1. HfO2 in the monoclinic P21/c phase, Y substituting on 3.12% of cation sites and F on 1.56% of anion sites, fully relaxed Hf31YO63F supercell, one special quasi-random structure: LDA (remark: not checked against measurements) energy above the polar orthorhombic phase (Pca2_1) -46.1 meV per formula unit
2. antipolar o-HfO2 (Pbca) with 12.5% La cation substitution compensated by 3.12% vacancies on the O sublattice, fully relaxed Hf28La4O62 supercell, one special quasi-random structure: r2SCAN (remark: not checked against measurements) energy above the polar orthorhombic phase (Pca2_1) -0.7 meV per formula unit
3. HfO2:Y,Sc (P21/c monoclinic), Y on 3.12% and Sc on 3.12% of cation sites, compensating vacancies on 1.56% of O sites, fully relaxed Hf30YScO63 supercell, one special quasi-random structure: r2SCAN+rVV10 (remark: not checked against measurements) energy above the polar orthorhombic phase (Pca2_1) -40.4 meV per formula unit
4. O-deficient, Lu-doped monoclinic Hf0.5Zr0.5O2 (P21/c), 12.5% of cation sites holding Lu and 3.12% of O sites empty for charge neutrality, fully relaxed Hf14Zr14Lu4O62 supercell, one special quasi-random structure: r2SCAN+rVV10 (remark: not checked against measurements) energy above the polar orthorhombic phase (Pca2_1) -20.1 meV per formula unit
5. antipolar orthorhombic (Pbca) ZrO2 with Ga on 6.25% of the cation sites and Nb on 6.25% of the cation sites, stress-free, one quasi-random Zr28Ga2Nb2O64 cell: r2SCAN (remark: not checked against measurements) energy above the polar orthorhombic phase (Pca2_1) 11.3 meV per formula unit
6. Pbcn-phase HfO2 with Sc substituting 6.25% of the cations, compensated by O vacancies at 1.56% of O sites, fully relaxed Hf30Sc2O63 supercell, one special quasi-random structure: HSE06 on r2SCAN+rVV10 geometries (remark: not checked against measurements) energy above the polar orthorhombic phase (Pca2_1) 17.6 meV per formula unit
7. monoclinic (P21/c) HfO2, stress-free: RPA@r2SCAN on r2SCAN+rVV10 geometries (remark: not checked against measurements) energy above the polar orthorhombic phase (Pca2_1) -45.1 meV per formula unit
8. t-phase Hf0.5Zr0.5O2 (space group P42/nmc) with 3.12 cation% Gd and 3.12 cation% Ta, fully relaxed Hf15Zr15GdTaO64 supercell, one special quasi-random structure: LDA (remark: the same calculation in r2SCAN+rVV10 missed its lab check) energy above the polar orthorhombic phase (Pca2_1) 34.4 meV per formula unit
9. centrosymmetric orthorhombic (Pbcn) HfO2 with Si dopants on 3.12% of the metal sites, fully relaxed Hf31SiO64 supercell, one special quasi-random structure: LDA (remark: not checked against measurements) energy above the polar orthorhombic phase (Pca2_1) 95.8 meV per formula unit
10. Sn-doped monoclinic HfO2 (P21/c) with 3.12% of cation sites doped and uncompensated O vacancies on 1.56% of O sites, fully relaxed Hf31SnO63 supercell, one special quasi-random structure: HSE06 on r2SCAN+rVV10 geometries (remark: not checked against measurements) energy above the polar orthorhombic phase (Pca2_1) -54.1 meV per formula unit
11. antipolar orthorhombic (Pbca) ZrO2 with Lu on 12.5% of the cation sites and Nb on 12.5% of the cation sites, stress-free, one quasi-random Zr24Lu4Nb4O64 cell: r2SCAN (remark: not checked against measurements) energy above the polar orthorhombic phase (Pca2_1) -7.9 meV per formula unit
12. antipolar Pbca Hf0.5Zr0.5O2 with a cation-site Ge fraction of 6.25% and an uncompensated O-site vacancy fraction of 1.56%, fully relaxed Hf15Zr15Ge2O63 supercell, one special quasi-random structure: PBEsol (remark: not checked against measurements) energy above the polar orthorhombic phase (Pca2_1) -8.2 meV per formula unit
13. monoclinic (P21/c) Hf0.5Zr0.5O2 with La on 6.25% of the cation sites, Y on 6.25% of the cation sites and compensating vacancies on 3.12% of the O sites, stress-free, one quasi-random Hf14Zr14La2Y2O62 cell: HSE06 on r2SCAN+rVV10 geometries (remark: not checked against measurements) energy above the polar orthorhombic phase (Pca2_1) -26.4 meV per formula unit
14. antipolar Pbca Hf0.5Zr0.5O2 with a cation-site Ge fraction of 3.12% and an uncompensated O-site vacancy fraction of 3.12%, fully relaxed Zr16Hf15GeO62 supercell, one special quasi-random structure: r2SCAN+rVV10 (remark: not checked against measurements) energy above the polar orthorhombic phase (Pca2_1) -5.0 meV per formula unit
15. antipolar Pbca phase of ZrO2 with uncompensated oxygen vacancies at 4.69% of the oxygen sites, no applied stress or strain, modeled with a Zr32O61 cell: HSE06 on r2SCAN+rVV10 geometries (remark: not checked against measurements) energy above the polar orthorhombic phase (Pca2_1) -12.2 meV per formula unit
16. Cd-doped tetragonal (P42/nmc) ZrO2 with Cd on 9.38% of cation sites and compensating vacancies on 4.69% of O sites, fully relaxed Zr29Cd3O61 supercell, one special quasi-random structure: PBEsol (remark: the same calculation in r2SCAN+rVV10 missed its lab check; the polar phase is strongly distorted; the tetragonal cell is distorted, and is tetragonal only on average) energy above the polar orthorhombic phase (Pca2_1) -57.8 meV per formula unit
17. O-deficient, Co-doped monoclinic ZrO2 (P21/c), 3.12% of cation sites holding Co and 1.56% of O sites empty for charge neutrality, fully relaxed Zr31CoO63 supercell, one special quasi-random structure: LDA (remark: not checked against measurements) energy above the polar orthorhombic phase (Pca2_1) -41.2 meV per formula unit
18. tetragonal P42/nmc phase of HfO2 with 12.5% Ce on cation sites, the dopants filling neighbouring cation planes one after another, planes normal to the polar phase's b axis, no applied stress or strain, modeled with a Hf28Ce4O64 cell: r2SCAN+rVV10 (remark: this method missed its lab check) energy above the polar orthorhombic phase (Pca2_1) 52.7 meV per formula unit
19. tetragonal (P42/nmc) ZrO2 supercell with 6.25 Y atoms per 100 cation sites and 1.56 compensating vacancies per 100 O sites, with the dopants filling consecutive cation planes stacked along [001] of the polar phase, no applied stress or strain, modeled with a Zr30Y2O63 cell: LDA (remark: the same calculation in r2SCAN+rVV10 missed its lab check) energy above the polar orthorhombic phase (Pca2_1) -21.0 meV per formula unit
20. t-phase HfO2 (space group P42/nmc) with 3.12 cation% Y and 3.12 cation% Nb, fully relaxed Hf30YNbO64 supercell, one special quasi-random structure: r2SCAN+rVV10 (remark: this method missed its lab check) energy above the polar orthorhombic phase (Pca2_1) 68.4 meV per formula unit
21. non-polar orthorhombic (Pbcn) HfO2 with Zr on 50% of the cation sites, with the dopants filling adjacent cation planes in turn, normal to the polar phase's b axis, stress-free, Hf16Zr16O64 cell: PBEsol (remark: not checked against measurements) energy above the polar orthorhombic phase (Pca2_1) 85.1 meV per formula unit
22. antipolar orthorhombic (Pbca) ZrO2 with Ce on 12.5% of the cation sites, with the dopants filling adjacent cation planes in turn, normal to the polar phase's a axis, no applied stress or strain, modeled with a Zr28Ce4O64 cell: r2SCAN+rVV10 (remark: not checked against measurements) energy above the polar orthorhombic phase (Pca2_1) -9.2 meV per formula unit
23. t-phase HfO2 (space group P42/nmc) with 3.12 cation% Al and 3.12 cation% Ta, fully relaxed Hf30AlTaO64 supercell, one special quasi-random structure: r2SCAN+rVV10 (remark: this method missed its lab check; the tetragonal cell is distorted, and is tetragonal only on average) energy above the polar orthorhombic phase (Pca2_1) 55.5 meV per formula unit
24. O-deficient, Sc-doped monoclinic Hf0.5Zr0.5O2 (P21/c), 18.8% of cation sites holding Sc and 4.69% of O sites empty for charge neutrality, fully relaxed Hf13Zr13Sc6O61 supercell, one special quasi-random structure: r2SCAN+rVV10 (remark: not checked against measurements; the polar phase is strongly distorted; a more distorted form of the stress-free polar phase is lower) energy above the polar orthorhombic phase (Pca2_1) -35.7 meV per formula unit